Simulation summary

## cubic Mo3Si (Pm-3n, #223), Y diffusion via vacancies, on Mo's site, paired with a vacancy of Mo, rich limits set by the pure elements or spontaneous vacancies, ignoring other compounds
PBEsol on r2SCAN geometries results
remark: the same calculation in r2SCAN missed its lab check; diffusion in real samples may be far faster
activation energy of diffusion with equilibrium vacancies, Mo-rich: 5.06 eV
activation energy of diffusion with equilibrium vacancies, Si-rich: 4.57 eV